Calculated properties

| Compound | Space group | Functional | Remark | Result |
|---|---|---|---|---|
| Na2TiO3 | Imm2, #44 | PBEsol | doubtful | hole mass (harmonic mean over directions) 1.731 m_e |
| KCuGaBO4 | I-4, #82 | HSE06 | doubtful | hole mass (harmonic mean over directions) 3.771 m_e |
| ordered MgHf0.5Ti0.5N2 | P2/m, #10 | rSCAN | - | hole mass (harmonic mean over directions) 0.449 m_e |
| Au2HgGeS2Se2 | C2, #5 | HSE06 | doubtful | hole mass (harmonic mean over directions) 1.281 m_e |
| ordered Ba2PI0.5Br0.5 | P2/m, #10 | r2SCAN+D4 | doubtful | hole mass (harmonic mean over directions) 1.614 m_e |
| NaVCl6 | R-3 | LDA | doubtful: it relaxed to a cell whose proportions differ from the given one's by over 8% | hole mass (harmonic mean over directions) 1.066 m_e |
| K2AgIrH6 | P-3m1, #164 | LDA+SOC | - | hole mass (harmonic mean over directions) 1.511 m_e; shear modulus (Hill average) 12.76 GPa; Young's modulus (Hill average) 33.12 GPa; elastic constant C11 40.25 GPa; elastic constant C12 14.09 GPa |
| LiSr2AgAs2 | P-6m2, #187 | r²SCAN | - | hole mass (harmonic mean over directions) 0.112 m_e |
| Sc2CF2 | R-3m | mTASK | doubtful | hole mass (harmonic mean over directions) 1.142 m_e |
| NaInS2 | P-3m1 | PBEsol | - | hole mass (harmonic mean over directions) 0.688 m_e; shear modulus (Hill average) 26.82 GPa; Young's modulus (Hill average) 68.38 GPa; elastic constant C11 104.0 GPa; elastic constant C12 40.90 GPa |
| BaSrSnO4 | Cmcm, #63 | PBEsol | doubtful | hole mass (harmonic mean over directions) 1.393 m_e |
| Be3ZnS3Te | R3m, #160 | TASK | doubtful | hole mass (harmonic mean over directions) 0.444 m_e |
| MgSnAsSb | R3m | TM | - | hole mass (harmonic mean over directions) 0.134 m_e |
| Sr2MnHgO2Se2 | Cm, #8 | N12 | - | hole mass (harmonic mean over directions) 2.922 m_e; largest spin moment on one atom 3.884 μB |
| CaLa2SnO6 | R3, #146 | PBEsol | - | hole mass (harmonic mean over directions) 1.476 m_e; shear modulus (Hill average) 52.72 GPa; Young's modulus (Hill average) 135.7 GPa; elastic constant C11 227.8 GPa; elastic constant C12 113.8 GPa |
| MgSc2ZrN4 | I-42m, #121 | HSE06 | doubtful | hole mass (harmonic mean over directions) 1.810 m_e |
| Ga6NP4As | R3, #146 | HSE06 | - | hole mass (harmonic mean over directions) 0.357 m_e |
| Ba3SnTe4 | Pm-3m, #221 | PBEsol | doubtful | hole mass (harmonic mean over directions) 0.142 m_e |
| SrAl2Ge2O8 | P-3, #147 | SCAN | doubtful | hole mass (harmonic mean over directions) 5.860 m_e |
| ordered Ba0.75Ca0.25Se | Cmmm, #65 | r²SCAN | - | hole mass (harmonic mean over directions) 0.499 m_e |
| ordered Mg0.2Cd0.2Zn0.6O | Imm2, #44 | rSCAN | - | hole mass (harmonic mean over directions) 0.710 m_e |
| Li2TlCl3 | Immm | BEEF-vdW | - | hole mass (harmonic mean over directions) 1.002 m_e |
| ordered GaAlSTe1.5Se0.5 | P1, #1 | PBEsol | - | hole mass (harmonic mean over directions) 0.448 m_e; shear modulus (Hill average) 17.99 GPa; Young's modulus (Hill average) 44.06 GPa; highest zone-centre vibration of the computed cell 457.5 cm⁻¹; energy of mixing from GaAlSSe2 and GaAlSTe2 in the Cc structure 9.237 meV/atom; Poisson's ratio (Hill average) 0.224 |
| ZnTiIrGa | F-43m, #216 | r²SCAN | - | hole mass (harmonic mean over directions) 0.485 m_e |